First-principles data

trigonal InCuSnBi [P3m1, no. 156]
functional: GGA-PBEsol
remark: doubtful
average v_F: 8.450 10⁵ m/s

hcp Ir [P63/mmc], at 5 GPa
functional: r²SCAN
remark: doubtful
average v_F: 5.497 10⁵ m/s